According to rev-vdW-DF2, the CHCHC/Rh(211) adsorption system has a nearest surface Rh distance from adsorbate C of 1.96 Å, a longest C-C bond length in the adsorbate of 1.44 Å and a C-H bond length of the adsorbed species of 1.10 Å. According to r²SCAN+rVV10, the reaction Ge2H6(g) → GeH3* + GeH3* (dissociative adsorption; GeH3 goes to the Ge atom and GeH3 to the Si atom) at the two atoms of one dimer (bare Ge and bare Si) on otherwise H-covered Ge(001)-2×1 (2.56 nm² cell) has a ZPE contribution to the surface reaction barrier Ea, referenced to the adsorbed reactant of -0.05 eV, a ZPE contribution to the saddle-point energy relative to the separated reactants of -0.03 eV and a ΔZPE_ads before reaction of 0.01 eV. According to ωB97M-V/SMD//B3LYP-D4, H2PO4⁻-promoted hydrolytic scission of the Si–N bond of the Si3N4 model cluster Si(NH2)3-NHSiH3 in water (3 further explicit waters, etchant at 1 mol/L, associative path) (remark: this method missed its lab check) has a relative electronic energy of intermediate 3 (adduct, separated reactants as zero) of -84.9 kJ/mol, an Eel(TS4, Si–N cleavage) − Eel(separated reactants) of -59.8 kJ/mol and a ΔEel(separated reactants → product complex) of -80.1 kJ/mol. At the HSE level, a silicon vacancy near the interface between SiO2 and Si0.75Ge0.25(001) strained to the Si lattice (0.6 Å into the Si0.75Ge0.25 from interface 2, at a site bonded to 2 O + 2 Si) (remark: one site in one model; one charge is only metastable; includes a wider rearrangement of the stack; not converged with the cell's size; this method missed its lab check) shows an Et − Ev (0/-1), a-SiO2 of 5.99 eV, an E_CBM(a-SiO2) − ε(0/-1) of 1.48 eV, a thermodynamic charge-state transition energy (0/-2) from the valence band top of Si0.75Ge0.25 of 1.18 eV, a (0/-2) charge transition level below the CBM of Si0.75Ge0.25 of -0.27 eV, an Et − Ev (0/-2), a-SiO2 of 5.57 eV and an E_CBM(a-SiO2) − ε(0/-2) of 1.91 eV. According to ωB97M-V//PBE0-D3(BJ), gaseous WCl5(thf) (thf: tetrahydrofuran) has a ground-state 2S+1 of 2. According to B3LYP-D4/C-PCM, the second transition state in the aqueous cleavage of the Mo-O bond of MoO2(OH)-OMoO2OH (a cluster model of MoO3) by acetic acid (3 further explicit waters, etchant at 1 mol/L, a path on which the metal first binds the new group; at this point: Mo-O forms) has a Mo–O(leaving group) distance of 1.992 Å, an imaginary frequency magnitude of 31 cm^-1, a forming Mo–O bond distance of 3.236 Å and a ∠(incoming group···central atom–leaving group) of 97 degrees. According to LAK on r²SCAN geometries, a Zn atom (bonded to 3 O; to 4 O without the defect; 1.96 Å from the defect) at an O vacancy (charge 0; the missing O was bonded to 1 In and 3 Zn; nearest metals In at 1.5 Å, Zn at 2.0 Å, Zn at 2.1 Å, Zn at 2.2 Å and Ga at 3.9 Å) in amorphous InGaZnO4 (remark: such values missed their lab check; a learned potential made the glass) has a ⁶⁷Zn quadrupolar coupling constant C_Q of 18.2 MHz. At the r²SCAN-D4//ωB97X-D3(BJ) level, the gas-phase dissociative electron attachment e⁻ + BCl2(dmp) → BCl(dmp)⁻ (as loosely held pieces) + Cl (dmp: 3-dimethylaminopropyl) (remark: not checked against measurements) shows a minimum energy thermochemically required for the reaction at 0 K of 5.48 eV. At the ωB97M-V//ωB97X-D3(BJ) level, the gas-phase dissociative ionization e⁻ + AlCl2(dmae) → AlCl(dmae)⁺ + Cl + 2 e⁻ (dmae: 2-dimethylaminoethoxo) (remark: not checked against measurements) shows a minimum energy thermochemically required for the reaction at 0 K of 10.99 eV. According to harmonic transition-state theory on r²SCAN+rVV10//rev-vdW-DF2, COOH* dissociation to COH* + O* at the (0001) surface of cobalt (remark: the same calculation in rev-vdW-DF2 missed its lab check on barriers) has a log10 k_fwd (s⁻¹) at 200 °C of 3.5, a log10 k_fwd (s⁻¹) at 300 °C of 5.1, a log10 k_fwd (s⁻¹) at 400 °C of 6.3 and a log10 of the reverse reaction rate per site in s⁻¹ at unit coverages and 300 °C of 3.4. According to HSE06 on r²SCAN geometries, a Zn atom (bonded to 4 O at 1.88 to 2.02 Å) in amorphous mixed oxide of indium, gallium and zinc in the atomic proportions 3:1:1 (defect-free, quenched sample 3) (remark: such values missed their lab check; a learned potential made the glass) has a ⁶⁷Zn quadrupolar coupling constant C_Q of 20.7 MHz. According to harmonic transition-state theory on RPBE//rev-vdW-DF2, SiH3I* → SiH3* + I* on Si-terminated C54-TiSi2(111) (15.4 preadsorbed Si/nm²) (1.36 nm² cell) (remark: the surface itself rearranges; the layer is metastable; the reactant is unbound in this method, so this means little) has a log10 k_fwd (s⁻¹) at 200 °C of 7.6, a log10 k_fwd (s⁻¹) at 300 °C of 8.4 and a log10 k_fwd (s⁻¹) at 400 °C of 8.9. At the r²SCAN ΔSCF on r²SCAN+rVV10 geometries level, a Cl atom (bonded to Hf; one of 2 alike) of intact adsorbed HfCl4 on bare GaAs(110) surface (coverage 0.74 per nm²) (remark: not checked against measurements) shows a Cl 2p3/2 binding energy shift relative to Cl bonded to Hf in gas-phase HfCl4 of -2.34 eV, an initial-state part of BE(Cl 2p3/2) − BE(2p3/2 of Hf-bonded Cl in HfCl4 gas) of -0.70 eV and a screening term in ΔEB(Cl 2p3/2) relative to Hf-bound Cl in HfCl4(g) of -1.64 eV. According to HSE06-D3(BJ)//r²SCAN+rVV10, butanethiol adsorbed on alpha-cristobalite SiO2(101) with a surface Cl concentration of 4.9 atoms nm⁻² (1.63 nm² cell) (remark: not checked against measurements) has a molecular adsorption energy (negative if bound) of -0.48 eV. At the r²SCAN+rVV10 level, a surface Ge atom (bonded to 3 Ge, and to O of the adsorbate; 0.5 Å below the adsorbate-free surface's top heavy atom) beside intact adsorbed MoO2Cl2 on bare Ge(100), with buckled dimers (p(2×2)) (coverage 0.78 per nm²) shows a length of the shortest germanium–germanium bond of 2.45 Å, a length of the longest germanium–germanium bond of 2.57 Å and a length of the Ge-O bond to the adsorbed species of 1.99 Å. According to CCSD(T)//ωB97X-D3(BJ), the gas-phase dissociative electron attachment e⁻ + TeO(OH)2 → TeO(OH) + OH⁻ (remark: not checked against measurements) has a minimum energy thermochemically required for the reaction at 0 K of 1.49 eV. At the PBEsol on r²SCAN geometries level, interstitially incorporated Rh in amorphous Al2O3 (charge +3, Fermi level at mid-gap, mean over cells' lowest sites) (remark: not checked against measurements; a learned potential made the glass) shows an E_sol (ref. bulk Rh) of 5.02 eV and an insertion energy relative to an isolated Rh atom of -1.65 eV. At the PBE0-D3(BJ)//ωB97X-D3(BJ) level, the product complex of the gas-phase protolysis Ir(acac)(CO)2 + HCl → IrCl(CO)2 + Hacac (singlet; Hacac: acetylacetone (enol), acac: acetylacetonate) (remark: not checked against measurements) shows a H − H(separated reactants) at 298 K of -46.2 kJ/mol. According to HSE06 (relaxed in HSE06) + transition-state theory with r²SCAN prefactors, H interstitial in an amorphous In-Ga mixed oxide (In:Ga = 3:1 by moles of metal) (180-atom sample no. 5) (remark: a learned potential made the glass; the activation energy is too high, to judge by measurements; the highest saddle's energy is only estimated) has an activation energy of diffusion for the defect in the +1 charge state, 100–400 °C of 1.56 eV and a lg(D0 / cm² s⁻¹), charge state +1, Arrhenius fit over 100–400 °C of -1.2. According to transition-state theory on r²SCAN+rVV10, the reaction O-H* + Ru(tmm)(CO)3 → O-Ru(CO)3(tmm·H)* (Ru(tmm)(CO)3 = tricarbonyl(trimethylenemethane)ruthenium) at a full inhibitor layer of trimethoxy(propyl)silane (bound by Si(nPr)(OMe)3 + H* → SiC5H13O2* + CH4O; 1.8 per nm²) on O-terminated TiN(111) with 1 ML O on the sites of the next N layer and H on 1/3 of the O atoms (1.62 nm² cell, gas at 10 Pa) (remark: not checked against measurements; from a constrained structure, not a true saddle; with estimated vibrations) has a log10 A (s⁻¹), reaction from the adsorbed state, 250 °C of 13.3 and a base-10 logarithm of the unimolecular rate constant from the adsorbed state in s⁻¹ at 250 °C of -2.9. According to RPBE//r²SCAN+rVV10, a neutral Sb atom on Si's site in clean Si(001)-2×1 with a lateral cell of four dimers (1.18 nm² cell) (remark: r2SCAN+rVV10 missed its lab check) has a sixth-layer segregation energy, referenced to the ninth layer, negative if favourable of -0.22 eV. At the r²SCAN+rVV10 level, 3-atom Mn cluster on the Ru(0001) surface (lowest flat-lying form) shows a shortest intracluster Mn–Mn distance of 2.86 Å, a shortest bond length to surface Ru of 2.51 Å, a total Bader charge of the cluster of 1.43 e, a Hirshfeld-partitioned net spin moment on the supported cluster of 4.3 μ_B and an E_adh, frozen free-cluster reference (positive = bound) of 9.20 eV. According to r²SCAN + defect scattering theory, substitutional boron on the silicon site in RhSi [Pnma] (remark: not checked against measurements; only the initial slope, as a whole at.% may add far less) has a Δρ0,avg/c in the dilute limit of 38.5 μΩ cm per at.%, a specific residual resistivity along the a axis (dilute limit) of 82.5 μΩ cm per at.%, a residual resistivity increase per at.% of defects along [010], dilute limit of 7.73 μΩ cm per at.% and a c-axis residual resistivity per atomic percent in the dilute limit of 25.3 μΩ cm per at.%. At the DD-RSH-CAM level, substitutional germanium on the aluminum site in Al7BN8 [Cm] (an ordered alloy, on the 4b site with 4 N neighbours at a mean 1.88 Å) (remark: a lower state may be missing; this method missed its lab check) shows a highest stable defect charge state of 1 e.